| Crystal | System | Functional | Remark | Result |
|---|---|---|---|---|
| Mg on the Co sublattice at the coincidence-matched interface of Si-terminated CoSi2(111) and bilayer graphene | one solute per 1.10 nm² of interface, 3:7 surface-cell match, rotation angle 10.9°, graphene under 0.1% and 0.1% in-plane strain | r²SCAN+rVV10 | not checked against measurements; an idealized interface, with no sites tried inside the graphene | free-surface segregation energy from its most stable form, off the lattice sites beside an empty Co site, in bulk CoSi2 (negative if bound) (solute on the graphene fracture surface) -0.31 eV |
| Ti substituting for Co at the coincidence interface of Si-terminated CoSi2(111) with Ru(0001) | one solute atom per 0.86 nm², matched at 7:13 surface cells, rotated by 5.2°, Ru strained by 2% and 2% | DFT-r2SCAN | not checked against measurements; an idealized interface, with no sites tried inside the Ru; the conductor would break within itself first | free-surface segregation energy from its most stable form, off the lattice sites beside an empty Co site, in bulk CoSi2 (negative if bound) (solute on the Ru fracture surface) -0.36 eV |